{"compound": "GaPd₃Li₄", "space_group": "No. 160", "method": "r²SCAN", "total magnetic moment per atom [μ_B/atom]": 0.00}
{"compound": "Hf₄AlN₃", "space_group": "No. 194", "method": "r²SCAN", "total magnetic moment per atom [μ_B/atom]": 0.00}
{"compound": "Sc3Ir4Ga8", "space_group": "Fm-3m", "method": "r²SCAN", "total magnetic moment per atom [μ_B/atom]": 0.00}
{"compound": "SnHf₄C₃", "space_group": "No. 194", "method": "r²SCAN", "total magnetic moment per atom [μ_B/atom]": 0.00}
{"compound": "Ta₂HfUC₄", "space_group": "No. 160", "method": "r²SCAN", "remark": "the magnetic order is undecided", "total magnetic moment per atom [μ_B/atom]": 0.17}
{"compound": "NiTi₇C₁₆O₄₈", "space_group": "No. 2", "method": "r²SCAN", "total magnetic moment per atom [μ_B/atom]": 0.00}
{"compound": "Zr₇Sr₂O₁₆", "space_group": "No. 148", "method": "r²SCAN", "total magnetic moment per atom [μ_B/atom]": 0.00}
{"compound": "Y₃Ge₄", "space_group": "No. 63", "method": "r²SCAN", "total magnetic moment per atom [μ_B/atom]": 0.00}
{"compound": "NbTaO₄", "space_group": "No. 12", "method": "HSE06", "total magnetic moment per atom [μ_B/atom]": 0.00}
{"compound": "W₃O₈", "space_group": "No. 55", "method": "r2SCAN+U", "total magnetic moment per atom [μ_B/atom]": 0.00}
{"compound": "CdNaRbO₂", "space_group": "No. 15", "method": "r2SCAN+rVV10", "total magnetic moment per atom [μ_B/atom]": 0.00}
{"compound": "Ba₂CdB₂O₆", "space_group": "No. 12", "method": "HSE06", "total magnetic moment per atom [μ_B/atom]": 0.00}
{"compound": "Ta₂Nd₂O₇Cl₂", "space_group": "No. 12", "method": "HSE06", "remark": "4f moments left out", "total magnetic moment per atom [μ_B/atom]": 0.00}
{"compound": "Nb₃₆CdSr₅O₉₆", "space_group": "No. 5", "method": "r²SCAN", "total magnetic moment per atom [μ_B/atom]": 0.00}
{"compound": "Ho3Ag4Sn4", "space_group": "Immm", "method": "r²SCAN", "remark": "4f moments left out", "total magnetic moment per atom [μ_B/atom]": 0.00}
{"compound": "B2 MoTa", "method": "r²SCAN", "total magnetic moment per atom [μ_B/atom]": 0.00}